Within DFT-PBEsol, ScNbO₄ (space group #141) is found to have a ΔH_f of -3.02 eV atom⁻¹.

HfSnMo₂O₁₀ (space group #2) was studied in DFT-PBEsol, where its lowest ω_opt(Γ) (< 0 if imaginary) equals 50.86 1/cm, its average high-frequency dielectric constant equals 3.725 and its n_∞ (orientational average) equals 1.930.

NbVMo₄ (space group #11) ((001) in-plane biaxial strain of -1.2%) was studied in DFT-HSE06, where its DOS near E_F (about ±0.4 eV) equals 0.428 states/eV per atom, its strain energy E_s equals 4.674 meV per atom and its ⟨σ_∥⟩ (tension positive) equals -4.047 GPa.

Cs₂Cu₂HfSe₄ (space group #1) was studied in WC (remark: doubtful: it includes the strain energy of another functional's geometry), where its ΔH_f equals -0.93 eV atom⁻¹.

Within mTASK, Hf₃SiC (space group #63) is found to have a DOS near E_F (about ±0.2 eV) of 0.420 states/eV per atom.

Within rVV10, C6H2Cl2O4 (space group P21/c) (+2% biaxial strain in the (001) plane, other dimensions held) is found to have a harmonic mean of the directional hole effective masses of 3.084 mₑ, a strain energy E_s of 1.488 meV per atom and a ⟨σ_∥⟩ (tension positive) of 0.870 GPa.

Within DFT-PBEsol, TaMoW4 (space group C2/m) is found to have a ΔH_f of -0.07 eV atom⁻¹.

Ag₂ZnO₄ (space group #227) was studied in v2-sregTM (remark: doubtful: a missing or small moment may come from starting with too little spin, or none), where its DOS near E_F (about ±0.4 eV) equals 1.028 states/eV per atom.

MnFe₂Pt₂Ni₅ (space group #99) (-3.6% axial strain in the [001] direction) was studied in DFT-PBEsol, where its volume per atom equals 11.8 A^3/atom.

Within DFT-HSE06, ReIr₃ (space group #194) is found to have a ΔH_f of -0.16 eV atom⁻¹.

Within DFT-PBEsol, Mg₂GdAg (space group #139) is found to have a DOS near E_F (about ±0.4 eV) of 1.187 states/eV per atom, a G_H of 21.30 GPa, a Hill Young's modulus E_H of 56.23 GPa, a maximum local spin moment of 7.174 Bohr magnetons, a Poisson's ratio (Voigt–Reuss–Hill average) of 0.320 and a polycrystalline P-wave velocity of 3.633 km s⁻¹.

NiCN₂ (space group #194) (with the lattice vectors of PbCN₂) was studied in vdW-DF-cx (remark: doubtful), where its DOS near E_F (about ±0.2 eV) equals 0.419 states/eV per atom.

CoRh₂Se₄ (space group #12) was studied in DFT-PBEsol, where its ΔH_f equals -0.36 eV atom⁻¹.

Within DFT-PBEsol, Au2NiSn (space group R3m) (remark: without LO-TO splitting) is found to have a highest-frequency Γ mode without LO–TO splitting of 209 1/cm.

Within BEEF-vdW, CaCu₂O₃ (space group #65) is found to have a calculated band-gap energy of 0.00 eV.

Within r²SCAN+SOC, MoAu₂ (space group #191) is found to have a net magnetic moment μ of 0.30 μB per atom.